Computed values

BaBeSi [P4/nmm] by rev-vdW-DF2 => volumetric mass density 4.26 g/cm^3, E<sub>hull</sub> (compound itself excluded from the hull) 109 meV/atom, DOS at E<sub>F</sub> 0.12 per eV per atom
Cu<sub>2</sub>TiSe<sub>3</sub> [Pmmn] by r2SCAN meta-GGA => volumetric mass density 5.04 g/cm^3, E<sub>hull</sub> (compound itself excluded from the hull) 8 meV/atom, cohesive energy of the solid 4.10 eV atom⁻¹
PbBi<sub>4</sub>Ta<sub>2</sub>O<sub>11</sub>Te [P2/c] by r2SCAN meta-GGA => volumetric mass density 9.55 g/cm^3, E<sub>hull</sub> (compound itself excluded from the hull) 21 meV/atom, cohesive energy of the solid 5.14 eV atom⁻¹
SrAg<sub>4</sub>Au [P-6m2] by GGA-PBEsol => volumetric mass density 9.54 g/cm^3, E<sub>hull</sub> (compound itself excluded from the hull) -1 meV/atom, DOS at E<sub>F</sub> 0.36 per eV per atom
anatase-type ZrO<sub>2</sub> by r2SCAN meta-GGA => volumetric mass density 4.75 g/cm^3, E<sub>hull</sub> (compound itself excluded from the hull) 48 meV/atom, cohesive energy of the solid 7.48 eV atom⁻¹ [measured: ZrO2 (phase not stated): density 6.1 g/cm³ (ceramic, approximate value), cohesive energy 7.7 eV per atom (heat of atomization, solid oxide)]
Ta<sub>2</sub>Mo<sub>4</sub>C<sub>3</sub>N<sub>3</sub> [Cm] by r2SCAN meta-GGA => volumetric mass density 11.09 g/cm^3, E<sub>hull</sub> (compound itself excluded from the hull) 129 meV/atom, cohesive energy of the solid 6.82 eV atom⁻¹, DOS at E<sub>F</sub> 0.19 per eV per atom
Sr<sub>3</sub>Be<sub>4</sub>Si<sub>4</sub>B<sub>4</sub>O<sub>21</sub> [P2<sub>1</sub>] by r2SCAN meta-GGA => volumetric mass density 3.71 g/cm^3, E<sub>hull</sub> (compound itself excluded from the hull) 18 meV/atom, cohesive energy of the solid 6.45 eV atom⁻¹
Co3P [P4/nmm] by GGA-PBEsol => volumetric mass density 7.92 g/cm^3, E<sub>hull</sub> (compound itself excluded from the hull) 34 meV/atom, DOS at E<sub>F</sub> 0.70 per eV per atom
YIrS<sub>3</sub> [Pnma] by r2SCAN meta-GGA => volumetric mass density 6.77 g/cm^3, cohesive energy of the solid 5.36 eV atom⁻¹
Ag<sub>2</sub>Hg<sub>2</sub>GaAsSe<sub>6</sub> [Cm] by r2SCAN meta-GGA => volumetric mass density 6.53 g/cm^3, cohesive energy of the solid 2.58 eV atom⁻¹
Heusler Ru<sub>2</sub>TiSn [Fm-3m] by r2SCAN meta-GGA => volumetric mass density 10.02 g/cm^3, E<sub>hull</sub> (compound itself excluded from the hull) -137 meV/atom, cohesive energy of the solid 5.78 eV atom⁻¹
MgGa<sub>2</sub>SnN<sub>4</sub> [Pmn2<sub>1</sub>] by r2SCAN meta-GGA => volumetric mass density 5.59 g/cm^3, cohesive energy of the solid 4.28 eV atom⁻¹